DFT results

| Formula | Symmetry | Case | Functional | Remark | Result | measured |
|---|---|---|---|---|---|---|
| N3NbTi2 | #71 | (0 1 0) slab, thickness t = 4.3 Å | DFT (LDA) | - | calculated bandgap 0.00 eV | - |
| N2TaW | #44 | (1 0 0) slab, thickness t = 7.3 Å | MACE-MPA-0 (machine-learned potential) | - | surface energy γ 2.19 J/m^2 | - |
| As4In5P | #160 | (11-20) slab, thickness t = 8.6 Å | rev-vdW-DF2 | - | E_vac − E_CBM 4.21 eV | - |
| TaNbC2 | P-6m2 | O substituting for C (next to 6 Ta), 1 in 16 | DFT-PBE | - | lattice parameter along the a axis 3.150 Å; cell parameter along the c axis 10.71 Å; avg. dopant–NN distance (6 neighbors) 2.386 Å; change in average atomic volume 0.061 % | - |
| cubic indium mononitride | - | - | DFT-PBEsol | doubtful | vL (polycrystal) 5.414 km s⁻¹; speed of sound (shear waves, polycrystal) 2.666 km s⁻¹; Debye temperature derived from elastic moduli 357.9 K | InN (P63mc): Debye temperature 660 K (calorimetric, fit over narrow temperature range, heat capacity Debye fit) |
| GeMg6SiSn | #44 | - | PET-OMat-S (machine-learned potential) | - | isotropic shear modulus μ (Hill approximation) 32.64 GPa; E_Hill 77.85 GPa; max. Γ phonon freq. (computed cell) 285.6 cm-1; E_mix (ref. Mg6SiGe2 and Mg6SiSn2, both Immm) 7.038 meV atom⁻¹; Poisson's ratio νH in the Hill approximation 0.193; vL (polycrystal) 5.430 km s⁻¹ | - |
| Ag2Li | #164 | (0001) slab, thickness t = 20.5 Å | RPBE | - | near-Fermi-level density of states (DOS, window half-width ≈ 0.2 eV) 0.294 states/eV per atom | - |
| VNbN2 | P-6m2 | (11-20) surface, 8.5 Å film | DFT (LDA) | - | net spin moment 0.11 μ_B/atom | - |